Relaxed structures from a DFT study of an O vacancy near the interface of amorphous Al2O3 on monolayer MoS2

They can include metastable forms and reference structures, such as a clean host or a free molecule. Learned potentials proposed many of the starting structures, and made any amorphous part.

A reaction's end (Al60H9Mo16O93S32, charge +1), relaxed in r2SCAN+rVV10:
210
Lattice="12.6898 0 0 0 10.9897 0 0 0 19.6064" pbc="T T T"
S 3.529 1.785 1.516
S 6.691 1.78 1.504
S 9.862 1.778 1.509
S 1.926 4.519 1.546
S 5.099 4.521 1.513
S 8.271 4.525 1.5
S 11.457 4.525 1.502
S 0.355 7.278 1.492
S 3.53 7.265 1.507
S 6.687 7.27 1.512
S 9.853 7.281 1.499
S 1.958 10.014 1.529
S 5.111 10.015 1.513
S 8.274 10.017 1.506
S 11.425 10.019 1.522
S 0.323 1.79 1.582
Mo 11.45 6.365 3.044
Mo 1.944 0.869 3.073
Mo 5.112 0.86 3.067
Mo 8.272 0.86 3.061
Mo 11.437 0.853 3.083
Mo 0.334 3.626 3.105
Mo 3.526 3.608 3.089
Mo 6.692 3.609 3.069
Mo 9.862 3.621 3.061
Mo 5.107 6.348 3.074
Mo 1.937 6.367 3.066
Mo 8.276 6.353 3.059
Mo 0.335 9.103 3.059
Mo 3.537 9.09 3.075
Mo 6.697 9.102 3.072
Mo 9.856 9.106 3.075
S 0.343 1.775 4.642
S 3.535 1.765 4.622
S 6.694 1.777 4.628
S 9.853 1.789 4.612
S 1.931 4.549 4.646
S 5.115 4.519 4.639
S 8.279 4.526 4.625
S 11.43 4.565 4.612
S 0.341 7.275 4.615
S 3.525 7.265 4.633
S 6.697 7.268 4.629
S 9.866 7.27 4.614
S 1.929 10.006 4.59
S 5.114 10.02 4.632
S 8.275 10.023 4.633
S 11.446 10.013 4.633
H 2.094 10.593 6.616
H 1.251 5.236 6.848
H 8.331 7.001 6.783
H 8.893 1.525 6.953
O 11.352 3.387 7.248
H 3.31 2.284 7.303
O 2.317 2.579 7.329
O 2.314 10.829 7.532
O 11.583 6.418 7.724
O 8.521 6.909 7.729
O 10.709 9.044 7.691
O 12.388 0.603 7.807
O 9.385 1.428 7.773
O 4.744 2.083 7.794
O 1.074 5.264 7.819
O 0.864 8.773 7.866
Al 11.129 1.876 8.013
O 6.67 4.587 7.956
O 3.829 4.853 8.088
Al 1.375 1.288 8.226
Al 11.871 4.698 8.171
Al 10.199 7.506 8.228
Al 12.12 9.842 8.242
Al 0.489 7.119 8.279
Al 5.271 3.674 8.389
Al 2.279 3.951 8.487
Al 2.682 9.267 8.497
O 4.649 9.917 8.451
Al 7.126 6.079 8.63
O 5.655 7.143 8.604
Al 5.222 0.643 8.691
Al 3.9 6.56 8.718
O 6.879 1.09 9.127
O 0.628 2.848 9.154
Al 8.603 1.386 9.417
Al 5.588 8.726 9.402
O 2.298 1.081 9.719
O 10.787 1.909 9.764
O 11.615 4.705 9.898
O 10.145 7.165 9.925
O 0.234 7.226 9.999
O 12.127 9.916 10.029
O 5.334 3.48 10.188
O 2.739 3.782 10.155
O 2.225 9.6 10.243
O 9.38 10.976 10.191
O 7.636 6.179 10.327
O 6.952 9.322 10.29
O 4.868 0.643 10.479
O 3.709 6.203 10.505
Al 1.708 2.463 10.66
O 8.064 2.557 10.653
Al 11.832 3.053 10.719
Al 11.148 0.239 10.791
Al 6.224 1.974 10.848
Al 11.536 6.294 10.799
Al 3.186 0.15 10.948
O 4.712 8.58 10.932
Al 0.627 8.785 10.924
Al 4.064 4.518 11.123
Al 8.275 10.064 11.166
O 12.588 1.198 11.349
Al 8.97 7.121 11.357
Al 3.461 7.572 11.648
O 0.596 3.322 11.821
Al 6.878 5.604 11.802
Al 5.691 9.909 11.813
O 9.243 8.799 11.891
O 7.087 0.138 12.05
O 2.599 1.667 12.134
Al 8.863 3.103 12.094
O 10.609 3.42 12.061
O 10.233 6.114 12.096
O 1.784 7.905 12.135
O 5.349 5.002 12.323
O 12.585 5.701 12.273
O 12.086 8.401 12.318
O 3.967 10.381 12.425
O 10.652 10.82 12.512
O 5.895 2.287 12.624
O 2.92 4.395 12.645
O 7.73 4.301 12.697
O 7.78 6.782 12.766
Al 0.74 1.597 12.891
Al 1.048 4.457 13.116
Al 10.967 4.865 13.114
Al 10.625 9.121 13.111
O 8.823 1.785 13.229
Al 0.486 7.16 13.158
O 6.248 8.984 13.243
O 4.03 7.14 13.332
Al 7.09 1.232 13.645
Al 3.229 2.71 13.627
O 1.398 0.032 13.706
Al 10.335 1.055 13.716
Al 6.109 3.814 13.715
Al 3.147 10.819 13.864
Al 3.427 5.598 14.031
O 12.019 1.556 14.091
O 1.5 2.865 14.139
Al 8.141 5.71 14.132
O 1.593 5.891 14.156
Al 4.935 8.375 14.216
O 12.215 4.344 14.327
O 9.657 4.754 14.331
O 4.36 3.879 14.504
O 9.485 8.634 14.517
O 3.737 1.284 14.664
O 12.12 7.147 14.679
O 6.883 2.605 14.844
O 6.583 5.245 14.83
Al 7.507 9.129 14.802
O 6.963 10.892 14.838
O 3.662 9.488 14.926
O 11.732 9.734 14.85
Al 0.268 10.956 15.057
O 9.812 0.428 15.232
Al 12.615 2.832 15.407
O 6.043 8.236 15.553
Al 0.073 5.644 15.693
O 8.494 6.552 15.745
O 3.678 5.874 15.827
Al 10.144 7.141 15.795
Al 12.57 8.377 15.986
Al 9.931 4.344 16.067
Al 10.042 9.803 16.059
O 0.537 1.282 16.239
O 1.163 9.642 16.176
O 10.834 2.818 16.253
Al 4.443 4.331 16.276
Al 4.102 1.428 16.417
O 11.029 5.679 16.418
O 0.7 4.118 16.497
Al 2.899 9.522 16.513
O 8.268 9.617 16.47
Al 7.043 2.746 16.612
Al 7.118 5.503 16.625
O 0.995 7.009 16.634
Al 7.085 0.015 16.682
Al 9.874 1.399 16.701
O 3.375 3.003 16.827
O 8.36 4.121 16.811
O 10.942 8.368 16.783
O 5.753 1.31 16.906
O 5.93 4.084 17.076
Al 2.669 6.615 17.127
O 3.032 0.189 17.212
O 8.184 1.433 17.163
Al 5.598 8.074 17.244
O 3.659 8.145 17.342
O 10.599 -0.001 17.499
Al 1.996 3.813 17.632
Al 1.379 0.772 17.674
O 6.355 6.643 17.718
O 5.975 9.786 17.74
H 11.377 10.864 18.076
O 2.664 5.279 18.213
H 5.441 10.236 18.405
O 1.536 2.346 18.556
O 0.358 10.826 18.702
H 0.529 9.92 18.963
H 0.988 2.355 19.365

A reaction's end (Al60H9Mo16O93S32, charge +1), relaxed in HSE06+D3(BJ):
210
Lattice="12.6898 0 0 0 10.9897 0 0 0 19.6064" pbc="T T T"
S 8.319 4.496 1.55
S 0.396 7.244 1.548
S 9.908 1.749 1.558
S 0.372 1.765 1.617
S 3.571 1.754 1.559
S 6.734 1.75 1.552
S 1.97 4.495 1.582
S 5.147 4.495 1.557
S 11.502 4.498 1.553
S 3.572 7.234 1.559
S 6.732 7.239 1.561
S 9.9 7.25 1.552
S 1.994 9.983 1.578
S 5.155 9.985 1.56
S 8.319 9.986 1.556
S 11.47 9.989 1.57
Mo 1.986 0.842 3.098
Mo 5.153 0.832 3.094
Mo 8.317 0.83 3.089
Mo 11.485 0.826 3.108
Mo 0.385 3.599 3.128
Mo 3.566 3.58 3.105
Mo 6.736 3.58 3.095
Mo 9.91 3.591 3.09
Mo 1.98 6.332 3.098
Mo 5.151 6.319 3.103
Mo 8.321 6.323 3.09
Mo 11.495 6.333 3.081
Mo 0.376 9.07 3.091
Mo 3.58 9.06 3.1
Mo 6.741 9.073 3.1
Mo 9.901 9.076 3.104
S 0.39 1.75 4.644
S 3.573 1.744 4.627
S 6.737 1.748 4.632
S 9.9 1.759 4.619
S 1.983 4.51 4.648
S 5.154 4.488 4.64
S 8.324 4.494 4.632
S 11.481 4.528 4.625
S 0.385 7.243 4.629
S 3.567 7.235 4.643
S 6.74 7.239 4.636
S 9.91 7.24 4.625
S 1.973 9.978 4.597
S 5.156 9.992 4.636
S 8.319 9.995 4.64
S 11.491 9.986 4.64
H 2.033 10.691 6.584
H 8.377 6.971 6.774
H 8.895 1.555 6.946
H 3.238 2.346 7.328
O 11.44 3.389 7.273
O 2.281 2.67 7.379
O 2.242 10.94 7.496
O 11.568 6.369 7.734
O 8.55 6.914 7.721
O 10.81 8.985 7.697
O 12.368 0.599 7.833
O 9.376 1.471 7.769
O 4.753 2.074 7.791
O 0.98 8.726 7.947
Al 11.126 1.902 8.03
O 6.685 4.603 8.025
O 3.934 4.858 8.054
O 1.107 5.381 8.082
Al 1.309 1.386 8.249
Al 12.061 4.668 8.211
Al 10.243 7.464 8.234
Al 0.449 7.048 8.299
H 3.165 7.7 8.314
Al 12.174 9.828 8.267
Al 5.319 3.626 8.408
Al 2.302 4.135 8.421
O 4.551 9.928 8.45
Al 2.628 9.505 8.533
Al 7.2 6.091 8.646
O 5.726 7.191 8.596
Al 5.214 0.662 8.707
Al 4.136 6.424 8.791
O 6.876 1.095 9.14
O 0.528 2.813 9.214
Al 8.625 1.398 9.423
Al 5.565 8.769 9.396
O 2.289 1.111 9.707
O 10.721 1.897 9.773
O 11.579 4.681 9.913
O 10.116 7.155 9.931
O 0.165 7.268 10.015
O 12.134 9.937 10.043
O 2.739 3.824 10.092
O 5.321 3.432 10.199
O 9.358 10.952 10.172
O 7.627 6.202 10.35
O 6.905 9.374 10.279
O 2.209 9.644 10.261
O 4.865 0.603 10.488
O 3.748 6.197 10.499
Al 1.716 2.525 10.628
O 8.063 2.556 10.659
Al 11.821 3.03 10.708
Al 11.117 0.241 10.787
Al 11.51 6.261 10.777
Al 6.256 1.942 10.87
O 4.665 8.589 10.891
Al 0.591 8.785 10.936
Al 3.156 0.202 10.971
Al 4.065 4.48 11.124
Al 8.251 10.072 11.164
O 12.521 1.218 11.364
Al 8.974 7.125 11.372
Al 3.454 7.57 11.649
O 0.599 3.321 11.815
Al 6.882 5.613 11.819
Al 5.65 9.962 11.773
O 9.216 8.807 11.888
O 7.066 0.18 12.016
O 2.601 1.696 12.103
Al 8.867 3.108 12.095
O 10.606 3.413 12.069
O 10.232 6.12 12.104
O 1.775 7.884 12.098
O 5.349 5 12.303
O 12.571 5.696 12.265
O 12.094 8.434 12.348
O 3.934 10.392 12.414
O 10.613 10.822 12.502
O 5.889 2.292 12.622
O 2.921 4.39 12.619
O 7.73 4.303 12.689
O 7.78 6.785 12.778
Al 0.718 1.625 12.865
Al 1.036 4.46 13.107
Al 10.969 4.861 13.101
Al 0.471 7.152 13.138
Al 10.615 9.134 13.111
O 8.816 1.789 13.223
O 6.226 9.018 13.183
O 4.032 7.146 13.313
Al 7.09 1.248 13.633
Al 3.214 2.718 13.615
O 1.387 0.06 13.668
Al 10.33 1.064 13.702
Al 6.105 3.813 13.702
Al 3.127 10.832 13.854
Al 3.423 5.599 14.006
O 12.011 1.561 14.081
O 1.492 2.873 14.12
Al 8.148 5.696 14.123
O 1.596 5.896 14.118
Al 4.934 8.406 14.169
O 12.213 4.346 14.318
O 9.66 4.742 14.316
O 4.352 3.884 14.478
O 9.469 8.64 14.497
O 3.724 1.295 14.64
O 12.108 7.14 14.662
O 6.875 2.608 14.827
O 6.584 5.239 14.808
Al 7.513 9.142 14.771
O 11.712 9.744 14.83
O 6.963 10.896 14.802
O 3.665 9.504 14.896
Al 0.26 10.958 15.021
O 9.805 0.434 15.212
Al 12.603 2.83 15.393
O 6.048 8.248 15.495
Al 0.056 5.642 15.682
O 8.504 6.535 15.725
O 3.669 5.868 15.795
Al 10.146 7.135 15.771
Al 12.562 8.378 15.958
Al 10.036 9.804 16.03
Al 9.923 4.343 16.05
O 1.168 9.626 16.082
O 0.527 1.276 16.216
O 10.822 2.817 16.241
Al 4.436 4.332 16.25
Al 4.095 1.43 16.391
O 11.021 5.674 16.404
O 8.26 9.627 16.435
O 0.691 4.113 16.479
Al 2.884 9.523 16.473
Al 7.079 0.019 16.643
Al 7.035 2.746 16.589
Al 7.112 5.496 16.596
O 0.985 7.004 16.604
Al 9.866 1.394 16.681
O 10.933 8.367 16.749
O 3.372 3.005 16.799
O 8.351 4.118 16.789
O 5.745 1.307 16.872
O 5.922 4.082 17.048
O 8.174 1.433 17.135
Al 2.658 6.614 17.087
O 3.018 0.19 17.172
Al 5.59 8.075 17.182
O 3.65 8.144 17.287
O 10.585 10.982 17.473
Al 1.376 0.787 17.649
Al 1.995 3.817 17.604
O 6.339 6.647 17.66
O 5.968 9.778 17.693
H 11.36 10.833 18.043
O 2.659 5.282 18.173
H 5.462 10.209 18.385
O 1.547 2.353 18.54
O 0.36 10.784 18.608
H 0.655 10.139 19.246
H 1.012 2.36 19.35

A reaction's end (Al60H9Mo16O93S32, charge +1), relaxed in HSE06+D3(BJ):
210
Lattice="12.6898 0 0 0 10.9897 0 0 0 19.6064" pbc="T T T"
S 6.656 1.738 1.549
S 8.24 4.484 1.546
S 11.424 4.485 1.548
S 9.823 7.237 1.55
S 0.301 1.746 1.614
S 3.493 1.735 1.565
S 9.83 1.736 1.552
S 1.898 4.486 1.575
S 5.071 4.485 1.56
S 0.323 7.236 1.553
S 3.495 7.226 1.568
S 6.653 7.228 1.564
S 1.916 9.972 1.586
S 5.074 9.972 1.566
S 8.241 9.972 1.554
S 11.402 9.976 1.572
Mo 1.909 0.821 3.109
Mo 5.078 0.82 3.095
Mo 8.239 0.819 3.084
Mo 11.407 0.816 3.105
Mo 0.308 3.584 3.119
Mo 3.492 3.565 3.103
Mo 6.661 3.566 3.093
Mo 9.831 3.577 3.084
Mo 1.904 6.319 3.102
Mo 5.075 6.308 3.108
Mo 8.245 6.31 3.089
Mo 11.418 6.32 3.078
Mo 0.308 9.062 3.1
Mo 3.494 9.053 3.109
Mo 6.663 9.061 3.101
Mo 9.825 9.064 3.1
S 0.312 1.739 4.644
S 3.5 1.729 4.632
S 6.663 1.736 4.631
S 9.817 1.748 4.613
S 1.906 4.489 4.645
S 5.079 4.472 4.64
S 8.248 4.481 4.63
S 11.403 4.511 4.619
S 0.306 7.226 4.628
S 3.488 7.225 4.648
S 6.668 7.228 4.638
S 9.834 7.227 4.621
S 1.895 9.97 4.633
S 5.079 9.98 4.64
S 8.244 9.984 4.638
S 11.412 9.977 4.64
H 8.201 7.258 6.79
H 9.452 0.872 6.897
O 11.566 3.205 7.227
H 3.487 2.318 7.456
O 2.461 2.486 7.52
O 9.906 1.025 7.723
O 11.422 6.24 7.689
O 8.421 7.08 7.712
O 0.701 8.514 7.734
O 10.67 8.934 7.67
O 2.577 10.581 7.669
O 4.928 2.295 7.754
H 3.569 10.643 7.778
O 12.679 0.377 7.856
O 6.677 4.821 7.851
O 3.851 5.004 8.022
O 0.999 5.21 8.031
Al 11.51 1.74 8.088
Al 11.951 4.569 8.125
Al 0.324 6.864 8.23
Al 10.139 7.41 8.198
Al 12.07 9.709 8.224
Al 1.614 1.084 8.32
Al 5.321 3.906 8.308
Al 2.364 8.882 8.271
O 5.059 10.248 8.322
O 7.388 1.062 8.416
Al 2.327 4.087 8.363
Al 5.718 0.883 8.468
Al 7.073 6.267 8.62
O 5.613 7.334 8.61
Al 3.914 6.69 8.667
Al 8.865 1.289 9.243
O 0.59 2.495 9.246
Al 5.569 8.953 9.362
O 10.78 1.8 9.765
O 2.465 0.897 9.948
O 11.588 4.519 9.863
O 10.067 7.033 9.888
O 0.068 7.113 9.957
O 1.899 9.291 10.005
O 12.018 9.821 10.024
O 2.772 3.768 10.051
H 2.031 10.251 10.148
O 5.317 1.153 10.248
O 5.436 3.868 10.156
O 9.382 10.897 10.227
O 7.538 6.252 10.321
O 3.633 6.315 10.439
O 6.91 9.333 10.423
Al 1.761 2.468 10.637
O 8.093 2.454 10.551
Al 11.841 2.908 10.716
Al 11.435 6.1 10.722
Al 11.102 0.15 10.826
Al 6.318 2.474 10.901
Al 0.385 8.611 10.904
O 4.571 8.766 10.866
Al 3.834 0.865 11.084
Al 3.978 4.661 11.098
Al 8.301 10.051 11.247
Al 8.939 7.06 11.334
O 12.516 1.109 11.426
Al 3.36 7.675 11.572
O 0.614 3.244 11.81
Al 6.805 5.598 11.773
O 9.235 8.719 11.897
Al 5.808 9.784 11.898
Al 8.86 3.049 12.032
O 10.165 5.971 12.033
O 2.867 1.947 12.121
O 10.612 3.316 12.061
O 1.667 7.892 12.085
O 7.149 0.01 12.235
O 12.524 5.635 12.255
O 11.981 8.334 12.347
O 4.225 10.696 12.347
O 5.254 5.078 12.373
O 7.639 4.215 12.523
O 10.559 10.775 12.542
O 5.858 2.336 12.612
O 2.834 4.525 12.585
O 7.769 6.721 12.742
Al 0.649 1.636 12.903
Al 1.01 4.456 13.098
Al 10.918 4.783 13.093
Al 0.407 7.11 13.145
Al 10.562 9.088 13.143
O 8.786 1.8 13.239
O 3.938 7.235 13.231
O 6.232 8.847 13.309
O 1.461 0.134 13.631
Al 10.285 1.039 13.719
Al 7.064 1.215 13.657
Al 3.203 2.805 13.699
Al 6.046 3.84 13.75
Al 3.225 10.906 13.766
Al 3.415 5.66 13.932
O 11.974 1.539 14.1
O 1.462 2.882 14.112
Al 8.137 5.73 14.127
O 1.524 5.891 14.162
O 12.163 4.312 14.319
O 9.585 4.692 14.29
Al 4.892 8.295 14.265
O 4.269 3.984 14.527
O 9.441 8.635 14.546
O 3.759 1.339 14.636
O 12.056 7.133 14.676
O 6.804 2.597 14.831
O 6.594 5.248 14.781
Al 7.447 9.147 14.847
O 3.666 9.538 14.811
O 11.723 9.74 14.816
O 6.879 10.892 14.88
Al 0.301 10.936 14.989
O 9.764 0.421 15.233
Al 12.532 2.815 15.418
O 5.997 8.262 15.604
Al 0.017 5.635 15.667
O 3.754 6.094 15.657
O 8.482 6.535 15.734
Al 10.123 7.146 15.794
Al 9.852 4.341 16.046
Al 12.544 8.387 15.951
O 1.187 9.603 16.012
Al 10.001 9.807 16.067
O 0.516 1.264 16.202
O 10.769 2.817 16.245
Al 4.097 1.449 16.383
Al 4.25 4.485 16.41
O 10.973 5.66 16.387
Al 2.897 9.571 16.412
O 0.625 4.11 16.501
O 8.229 9.633 16.486
Al 6.957 2.76 16.599
Al 7.046 5.497 16.594
O 0.954 6.991 16.62
Al 7.043 0.03 16.709
Al 9.82 1.392 16.699
O 3.3 2.964 16.749
O 8.279 4.122 16.793
O 10.925 8.377 16.763
O 5.719 1.326 16.937
Al 2.669 6.694 16.948
O 5.825 4.114 17
O 3.007 0.206 17.14
O 8.134 1.456 17.15
Al 5.564 8.094 17.282
O 3.619 8.206 17.285
O 10.553 10.988 17.494
Al 1.369 0.785 17.641
Al 1.956 3.764 17.558
O 6.295 6.635 17.697
O 2.923 5.19 17.81
O 5.955 9.792 17.791
H 11.335 10.836 18.052
O 1.51 2.352 18.55
H 5.48 10.211 18.512
O 0.36 10.732 18.545
H 0.643 10.204 19.29
H 0.973 2.348 19.363
